With r2SCAN+rVV10, we obtain for the reaction O-H* + HfCl4 → O-HfCl3* + HCl (first ligand exchange) on amorphous HfO2 surface with an OH density of 6.7 nm⁻² (surface cell area 1.19 nm²) (remark: one patch of a glass that a learned potential made) a bond distance of the new Hf-O bond in the product state of 2.12 angstrom.